First-principles data

Crystal; Space group; Functional; Remark; Formation enthalpy [eV atom⁻¹]
TaPdS₂; No. 187; r2SCAN meta-GGA; -; -0.9
Sr₂CuO₂F; No. 166; WC; doubtful: it includes the strain energy of another functional's geometry; -2.5
HgBe₄STe₄; No. 160; PET-MAD-S 1.6 (machine-learned potential); -; -0.4
CaCuC₂; No. 38; DFT (PBEsol); -; 0.1
HgSnS₂; No. 123; rVV10; -; -0.4
Ga2Al3PSb4; R3m; r2SCAN meta-GGA; -; -0.3
MgCu2SnSSe3; Cm; r2SCAN meta-GGA; -; -0.6
In₃GaP₃Bi; No. 8; r2SCAN+D3(BJ)-ATM+SOC; -; -0.2